We ran rev-vdW-DF2 + harmonic transition-state theory on near-surface diffusion of atomic N into the Rh(110) slab (1.6 N atoms/nm², from its most stable site on the surface to that up to 2.15 Å deep) and found that its decimal logarithm of the rate constant k in reciprocal seconds at 200 °C is 2.8, its decimal logarithm of the rate constant k in reciprocal seconds at 300 °C is 4.5 and its decimal logarithm of the rate constant k in reciprocal seconds at 400 °C is 5.7.